Within r²SCAN, In3PdCa2 (space group P6_3/mmc) is found to have a Ca-3d N(E_F) per eV per Ca atom of 0.28, a Pd-4d N(E_F) per eV per Pd atom of 0.18, an In-5s N(E_F) per eV per In atom of 0.059 and an In-5p N(E_F) per eV per In atom of 0.33. La4SbAs2Se (space group P2/m) was studied in r2SCAN+rVV10, where its single-crystal elastic constant C11 equals 120 GPa, its single-crystal elastic constant C12 equals 36.0 GPa, its single-crystal elastic constant C13 equals 50.3 GPa, its single-crystal elastic constant C22 equals 119 GPa, its single-crystal elastic constant C23 equals 50.4 GPa and its single-crystal elastic constant C33 equals 105 GPa. Within r2SCAN+rVV10, Na2PbHgCl6 (space group R3) is found to have a m_h* (ab plane) of 2.2 m_0 and a hole effective mass along c of 1.5 m_0. Within r²SCAN, Mn2SiSe4 (space group Pnma) is found to have an electron DOS mass m_de of 0.64 m_0, a conduction-band effective DOS at 300 K of 1.3e+19 cm^-3, an energy distance to the next-lowest conduction band with the same spin orientation of 0.28 eV, a m_h* of 0.84 m_0, a m_h* (DOS) of 1.4 m_0 and an effective valence band density of states (300 K) of 4.2e+19 cm^-3. Within r²SCAN, CdRuLi2H6 (space group Cm) is found to have an average QTAIM atomic volume of Li of 3.9 Å³, an average QTAIM atomic volume of Ru of 17.9 Å³, an average QTAIM atomic volume of Cd of 25.6 Å³ and an average QTAIM atomic volume of H of 11.8 Å³. Within r2SCAN+U, LiMnAlO4 (space group Imma) is found to have an average partial charge on lithium by Bader partitioning of 0.90 e, an average partial charge on manganese by Bader partitioning of 2.00 e, an average partial charge on aluminum by Bader partitioning of 2.58 e and an average partial charge on oxygen by Bader partitioning of -1.37 e. Ir2PtB2 (space group I4/mmm) was studied in r²SCAN (remark: metallic, and in good metals electrons carry most of the heat), where its B/G equals 2.22, its longitudinal wave speed c_L equals 5.04 km/s, its transverse acoustic velocity equals 2.67 km/s, its average speed of sound equals 2.99 km/s, its θ_Debye equals 393 K and its minimum phonon thermal conductivity equals 1.1 W/m-K. RhCuCsF6 (space group Imma) was studied in r2SCAN+U, where its computed min. direct gap equals 1.52 eV.